Simulation summary

[r²SCAN+rVV10] ordered InSb0.125As0.875 (space group No. 216), (111) facet, terminated by 4 In over SbAs3 and, on the other side, terminated by 4 As over In: average surface energy = 1.03 J m-2, half the trace of the mean surface stress tensor (tensile positive) = 0.2 N/m
[r²SCAN with HSE06 band edges] La2SnS5 (space group No. 55), Er substituting for La, in the growth that favours it most: ΔEf(q = +2) with the Fermi energy at the VBM = 1.29 eV, ΔEf(q = 0) with the Fermi energy at the VBM = 0.44 eV
[r²SCAN+rVV10 with HSE06 band edges] AgMg2InTe4 (space group No. 121), vacancy on the Te sublattice: photoluminescence linewidth at 300 K for recombination of a valence-band hole with the defect in charge state +1 = 0.34 eV
[r²SCAN with HSE06 band edges] LiGeSe2 (space group P-1), Sb on Se's site, site 2i at 0.29 0.78 0.4, in the growth that favours it most (remark: further charges may be stable): midgap formation energy = 1.05 eV